At the hybrid DFT (HSE06) level, natisite-type Na2TiGeO5 shows a magnetic moment of 0.00 μB/atom.

At the DFT (r2SCAN) level, triclinic FeSc24Se23S24 (P1, #1) shows a magnetic moment of 0.03 μB/atom.

At the DFT (r2SCAN) level, tetragonal SrCu16Fe7Sn8Se32 (I-42m, #121) shows a magnetic moment of 0.00 μB/atom.

According to DFT (r2SCAN), cubic PdCu3Ga8 (Pm-3m, #221) has a magnetic moment of 0.00 μB/atom.

According to r²SCAN+rVV10, rhombohedral Ca3Sb2Te2S4 (R-3m, #166) has a magnetic moment of 0.00 μB/atom.

At the DFT (r2SCAN) level, tetragonal Ag4Sn (I4/m, #87) shows a magnetic moment of 0.00 μB/atom.

According to DFT (r2SCAN), rhombohedral Zn3Al2S6 (R3, #146) has a magnetic moment of 0.00 μB/atom.

At the HSE06+D3 level, monoclinic CdSnSbP (Cc, #9) shows a magnetic moment of 0.00 μB/atom.

At the DFT (r2SCAN) level, Hf2Fe7 (C2/m) shows a magnetic moment of 1.74 μB/atom.

At the r²SCAN+rVV10 level, monoclinic LaIn3S6 (P21/m, #11) shows a magnetic moment of 0.00 μB/atom.

At the r²SCAN+rVV10 level, Y3GeSe2 (Immm) shows a magnetic moment of 0.00 μB/atom.

According to DFT (r2SCAN), orthorhombic Ac4Pt3Te (Amm2, #38) has a magnetic moment of 0.00 μB/atom.

At the DFT (r2SCAN) level, NaHf5N6 (C2/m) shows a magnetic moment of 0.00 μB/atom.

According to DFT (r2SCAN), rhombohedral Mn3Fe2 (R-3m, #166) (remark: the magnetic order is undecided) has a magnetic moment of 0.00 μB/atom.

According to DFT (r2SCAN), orthorhombic BaAuIn2 (Cmcm, #63) has a magnetic moment of 0.00 μB/atom.

According to DFT (r2SCAN), FePd6 (R-3m) (remark: the magnetic order is undecided) has a magnetic moment of 0.68 μB/atom.